Computed values

LiSrSb (Pnma, orthorhombic), n-type carriers
functional: HSE06+SOC
max. power factor/τ (T = 300 K): 9.5 ×10¹⁰ W/(m K² s)
max. power factor/τ (T = 600 K): 29 ×10¹⁰ W/(m K² s)
max. power factor/τ (T = 900 K): 50 ×10¹⁰ W/(m K² s)